Computed values

tetragonal Ag1 Al3 La1 in I4mm | DFT (r2SCAN) | computed band gap 0.00 eV
hexagonal C4 Cl1 Ga3 Sc2 Zr6 in P-6m2 | DFT (r2SCAN) | computed band gap 0.00 eV